Computed values

Crystal; Space group; Case; Method; Computed E_gap [eV]
rubidium vanadium chloride (RbVCl6); C2/m, No. 12; -; PBEsol; 0.70
rubidium silver indium chloride (RbAgInCl6); C2, No. 5; -; r²SCAN; 0.00
ordered TiTe1.5Se1.5; Pm, No. 6; -; HSE06+D3(BJ); 0.00
AgSn5; Cmmm; (100) surface, 7.5 Å film; r²SCAN; 0.00
SrNi4P2; -; (001) film, about 9 Å thick (on the ordered crystal's own axes), with Ca for the outermost Sr; HSE06; 0.00
Ti-Mo compound Ti5Mo; Cmmm, No. 65; -; PBEsol; 0.00
Ti-Au compound TiAu; -; slab model of the (100) surface, thickness ≈ 14 Å, Cu substituted for the outermost Au; HSE06; 0.00
ordered Ti2Ge0.5Si0.5; P4/mcc, No. 124; (101) slab, 5.8 Å thick; PBEsol; 0.00